Calculated properties

At the DFT-r2SCAN level, a crystalline MoN gate electrode on ZrO2, with 7 O/nm² at the interface (remark: a learned potential made the glass; this method failed its lab check) shows an effective gate work function φ_m,eff of 5.426 eV.
At the DFT-r2SCAN level, a FeIr gate electrode on HfO2 (remark: a learned potential made the glass; this method failed a lab check: effective work function on HfO₂) shows an effective gate work function φ_m,eff of 4.531 eV.
According to DFT-r2SCAN, a NiSb gate electrode on ZrO2 (remark: a learned potential made the glass; this method failed a lab check: effective work function on HfO₂) has an effective gate work function φ_m,eff of 4.706 eV.
At the DFT-r2SCAN level, crystalline NbAlN2 on amorphous HfO2 with 4.5 O/nm² between them (remark: a learned potential made the glass; this method failed its lab check) shows an effective gate work function φ_m,eff of 4.348 eV.
At the DFT-r2SCAN level, a largely disordered Ba3Nb gate electrode on HfSiO4, with 2 O/nm² at the interface (remark: a learned potential made the glass; this method failed its lab check) shows an effective gate work function φ_m,eff of 3.750 eV.
At the DFT-r2SCAN level, a crystalline Ti3ScN4 gate electrode on Al2O3, with 4.5 O/nm² at the interface (remark: a learned potential made the glass; this method failed its lab check) shows an effective gate work function φ_m,eff of 5.364 eV.
At the DFT-r2SCAN level, an Al3Ir gate electrode on Al2O3 (remark: a learned potential made the glass; this method failed a lab check: effective work function on HfO₂) shows an effective gate work function φ_m,eff of 3.714 eV.
According to DFT-r2SCAN, a CoSn gate electrode on HfSiO4 (remark: a learned potential made the glass; this method failed a lab check: effective work function on HfO₂) has an effective gate work function φ_m,eff of 4.555 eV.